diamond cubic Si (Fd-3m), interstitial C, neutral / HSE (remark: rough, as its electronic state depends on the k-points; rough, as an atom is too loosely held to be harmonic) / stretching force constant between C and Si (the nearest Si): 25.0 eV/Å² / stretching force constant between C and Si (the 2nd to 3rd nearest Si): 16.1 eV/Å²
pristine (110) surface of NiAl, reaction aniline → C6H6N* + H* (by C-H scission), cell footprint 0.92 nm², gas pressure set to 10 Pa / transition-state theory on r²SCAN+rVV10 (remark: this method missed its lab check on sticking probabilities; assumes that the H is carried off; with estimated vibrations) / log10 of the net rate per site in s⁻¹, ignoring competing reactions (150 °C): -0.8 / log10 of the net rate per site in s⁻¹, ignoring competing reactions (250 °C): -0.8 / log10 of the net rate per site in s⁻¹, ignoring competing reactions (350 °C): -0.8 / log10 of the net rate per site in s⁻¹, ignoring competing reactions (450 °C): -0.7
amorphous Ga-Zn oxide (Ga:Zn = 1:1), 10 O atoms (those within 4 Å of the defect) at an O vacancy (charge 0; the missing O was bonded to 2 Ga and 1 Zn; nearest metals Ga at 1.4 Å, Zn at 1.8 Å, Ga at 2.1 Å, Ga at 3.3 Å and Zn at 3.3 Å) / r²SCAN (remark: not checked against measurements; a learned potential made the glass) / mean initial-state O 1s binding-energy shift (relative to the same atoms without the defect): -0.15 eV
thermal ALD of Ru on Ru(0001) from Ru(cymene)(tmm), then CH3CH2I, then H2, doses: 10 Pa for 2 s then 100 Pa for 10 s then 100 Pa for 10 s, with 5 s purges, cymene: p-cymene, tmm: trimethylenemethane / a mean-field microkinetic model on r²SCAN+rVV10//rev-vdW-DF2 (worse than guessing on published processes) (remark: this model missed its lab check; the model has no sink for the precursor's carbon, so any that stays limits growth; self-limited growth) / net Ru growth per cycle (400 °C): 1.0 atoms/nm²